* InAl4P4N [R3m]: DFT-PBEsol (remark: without LO-TO splitting) top zone-centre optical mode 685 cm-1